Calculated properties

We ran HSE06-D3(BJ) on r²SCAN+rVV10 geometries on the PtSe2(1L)/In2Te3(1L) stack (polar In2Te3, α-In2Se3 prototype) (2×2 on √3×√3 R30°, polar layer lattice-matched by strain and polarized toward PtSe2, contact on its tetrahedral side) (remark: not checked against measurements) and found that its voltage of the top-side vacuum with respect to the bottom-side vacuum is 0.939 V.